W2S3Se (space group P-3m1) (P-3m1 ordered phase, 5% dissimilar pairs) was studied in PBE+D3(BJ), where its total energy minus that of the P-3m1 configuration in which 20% of pairs are unlike equals 0.179 meV atom⁻¹.